DFT results

- rock-salt VH (Fm$\bar{3}$m, no. 225), (331) facet: DFT-r2SCAN specific surface energy 2.07 J/m2
- SrErCuFeO5 (P4mm), (103) surface: r2SCAN+U (remark: may be polar) specific surface energy 1.16 J/m2
- VSiO3 (R-3), (01-12) surface: DFT-r2SCAN specific surface energy 1.48 J/m2
- Al2V3SiO8 (Amm2), (100) surface: r2SCAN+U specific surface energy 1.90 J/m2
- WTc$_{3}$C$_{2}$ (P$\bar{6}$m2, no. 187), (20$\bar{2}$3) facet: DFT-r2SCAN specific surface energy 3.36 J/m2
- AcAgOSe (P4/nmm, no. 129), (001) facet: DFT-r2SCAN specific surface energy 0.75 J/m2
- AgSbSe (P$\bar{1}$, no. 2), (011) facet: r2SCAN+rVV10 specific surface energy 0.40 J/m2
- MnMoF$_{5}$ (C2/c, no. 15), (10$\bar{2}$) facet: r2SCAN+U specific surface energy 0.55 J/m2
- VMn4H5 (I4/m), (121) surface: DFT-r2SCAN specific surface energy 1.26 J/m2
- Ti$_{3}$Mn$_{2}$FeN (F$\bar{4}$3m, no. 216), (110) facet: DFT-r2SCAN specific surface energy 2.37 J/m2
- BaHg$_{2}$(AsO$_{4}$)$_{2}$ (R$\bar{3}$, no. 148), (01$\bar{1}$2) facet: DFT-r2SCAN specific surface energy 0.42 J/m2
- PtHg (C2/m, no. 12), (510) facet: DFT-r2SCAN specific surface energy 0.87 J/m2
- RhPS (Pca21), (010) surface: r2SCAN+rVV10 specific surface energy 1.16 J/m2
- Mn$_{3}$IrSi (P2$_{1}$3, no. 198), (210) facet: DFT-r2SCAN specific surface energy 1.85 J/m2
- Y$_{2}$Co$_{3}$Ru (R$\bar{3}$m, no. 166), (0001) facet: DFT-r2SCAN specific surface energy 1.74 J/m2
- YCoC (P4$_{2}$/mmc, no. 131), (101) facet: DFT-r2SCAN specific surface energy 1.90 J/m2
- TiMnCo4Ge2 (R-3m), (11-20) surface: DFT-r2SCAN specific surface energy 2.11 J/m2
- GdTi$_{4}$Fe$_{5}$ (P4/m, no. 83), (001) facet: DFT-r2SCAN specific surface energy 1.84 J/m2
- CrTh$_{2}$N$_{4}$ (I4/mmm, no. 139), (101) facet: DFT-r2SCAN specific surface energy 1.38 J/m2
- Fe$_{5}$Co$_{3}$ (Im$\bar{3}$m, no. 229), (310) facet: DFT-r2SCAN specific surface energy 2.91 J/m2
- MnSnO3 (R3c), (01-12) surface: DFT-r2SCAN (remark: may be polar) specific surface energy 1.30 J/m2
- Ni2FeRuO6 (R3), (10-14) surface: r2SCAN+U (remark: may be polar) specific surface energy 1.41 J/m2
- RbAu (Fm$\bar{3}$m, no. 225), (311) facet: DFT-r2SCAN specific surface energy 0.23 J/m2
- Li$_{8}$Fe$_{7}$CoAs$_{8}$ (P$\bar{4}$m2, no. 115), (001) facet: DFT-r2SCAN specific surface energy 0.37 J/m2